Task: estimate the DFT (r2SCAN) result for MgPb4Se5 (C2/m).
Answer: electron effective mass m* 0.22 m_0

Q: What does DFT (LDA) give for BaAgSbSe3 (P2_1/m)?
A: The electron effective mass m* is 0.23 m_0.

Task: estimate the DFT (PBEsol) result for K4H4SeS3 (P1).
Answer: electron effective mass m* 0.49 m_0

Q: What does DFT (LDA) give for TlBO3 (R-3c)?
A: The electron effective mass m* is 0.33 m_0.

Task: estimate the HISS result for a 2D sheet of WSSe (Pm) (4 ML).
Answer: electron effective mass m* 0.40 m_0

Task: estimate the DFT (r2SCAN) result for PbGeO4 (Pnc2).
Answer: electron effective mass m* 0.14 m_0

Task: estimate the DFT (PBEsol) result for GaAl3AsPSb2 (Cm).
Answer: electron effective mass m* 0.13 m_0

Task: estimate the DFT (LDA) result for HfZrTi2Sn2S12 (P1).
Answer: electron effective mass m* 0.71 m_0

Task: estimate the BEEF-vdW result for the magnesium zinc selenide MgZn4Se5 (I-4).
Answer: electron effective mass m* 0.12 m_0

Q: What does r2SCAN+rVV10 give for AlGaGe2Se2 (P2/m) (remark: doubtful)?
A: The electron effective mass m* is 0.15 m_0.

Task: estimate the HISS result for NaAgIn2Te4 (I-42m).
Answer: electron effective mass m* 0.14 m_0

Task: estimate the v2-sregTM result for a 2D sheet of AgBSe2 (P-1) (1 monolayer).
Answer: electron effective mass m* 0.58 m_0

Q: What does DFT (r2SCAN) give for Be2Ge2PSbAs2 (C2)?
A: The electron effective mass m* is 0.32 m_0.

Task: estimate the rSCAN result for PdTl2Cl6 (Fm-3m).
Answer: electron effective mass m* 0.74 m_0

Q: What does HISS+SOC give for In2PSb (Cm)?
A: The electron effective mass m* is 0.05 m_0.

Q: What does DFT (PBEsol) give for MnSO4 (Cmcm)?
A: The electron effective mass m* is 1.71 m_0.

Task: estimate the r2SCAN+D3(BJ) result for Ga6Te4SeS (Cm).
Answer: electron effective mass m* 0.32 m_0

Q: What does DFT (r2SCAN) give for Al3Ga2NP4 (Imm2)?
A: The electron effective mass m* is 0.44 m_0.

Q: What does DFT (LDA) give for the calcium niobium nitride Ca2NbN3 (C2/c)?
A: The electron effective mass m* is 0.47 m_0.

Task: estimate the DFT (PBEsol) result for the titanium manganese oxide TiMn2O6 (P-31m) (remark: not the ground state; doubtful).
Answer: electron effective mass m* 2.65 m_0

Q: What does DFT (PBEsol) give for CdSnCl6 (R-3)?
A: The electron effective mass m* is 0.45 m_0.

Q: What does rVV10 give for a 2D sheet of Zr3S2Se4 (C2/m) (1 monolayer) (remark: doubtful)?
A: The electron effective mass m* is 0.41 m_0.

Task: estimate the HSE06+D3(BJ) result for a 2D sheet of tungsten molybdenum sulfide WMo2S6 (Cm) (4 ML).
Answer: electron effective mass m* 0.35 m_0

Q: What does DFT (LDA) give for PbB2O3F2 (P31m)?
A: The electron effective mass m* is 0.97 m_0.

Q: What does r2SCAN+D3(BJ)-ATM give for Si3GeS4 (Cm) (remark: doubtful: the gap is so narrow that the bands may be inverted)?
A: The electron effective mass m* is 0.26 m_0.

Q: What does PBEsol+D3 give for RbNaHg2Br6 (R-3)?
A: The electron effective mass m* is 0.50 m_0.

Task: estimate the DFT (LDA) result for Cd6TeS4Se (Cm).
Answer: electron effective mass m* 0.07 m_0

Task: estimate the DFT (r2SCAN) result for SrPbScBiO6 (R3).
Answer: electron effective mass m* 0.63 m_0

Task: estimate the DFT (PBEsol) result for the rubidium lithium yttrium chloride RbLi2YCl6 (R-3) (remark: doubtful).
Answer: electron effective mass m* 2.00 m_0

Task: estimate the r2SCAN+rVV10 result for the rubidium sodium lead arsenide RbNaPb2As2 (P3m1).
Answer: electron effective mass m* 0.29 m_0

Q: What does r2SCAN+D3(BJ) give for a sheet of Te2As2S (R-3m) (2 layers)?
A: The electron effective mass m* is 0.09 m_0.

Q: What does DFT (r2SCAN) give for the cesium potassium sodium selenide CsKNa2Se2 (P2_1/m)?
A: The electron effective mass m* is 0.27 m_0.